First-principles data

the free ion's multiplets predicts that hexagonal YbF$_2$ (space group P$\bar{6}$2m, #189) has an effective magnetic moment of the free f ion at 300 K of 0.00 μ_B.
the free ion's multiplets predicts that monoclinic InNi$_2$Tm$_4$Ge$_4$ (space group C2/m, #12) has an effective magnetic moment of the free f ion at 300 K of 7.6 μ_B.
the free ion's multiplets gives hexagonal BaNdO$_4$B (space group P$\bar{6}$m2, #187) an effective magnetic moment of the free f ion at 300 K of 3.7 μ_B.
the free ion's multiplets gives cubic Yb$_2$Ge (space group Fm$\bar{3}$m, #225) an effective magnetic moment of the free f ion at 300 K of 0.00 μ_B.